HSE06 hybrid DFT gives an N atom (bonded to 1 H at 1.03 Å and 3 Si at 1.81 to 2.06 Å; 4.8 Å from the defect's centre; 3.2 Å into the amorphous Si3N4 from the other interface) at an N vacancy (charge +1; 5.8 Å into the amorphous Si3N4 from the interface) in a stack of SiO2/Si3N4 stack (remark: one small model of the interface; atoms move off their sites; a lower structure may be missing) a ground-state N partial charge from intrinsic atomic orbitals of -0.90 e.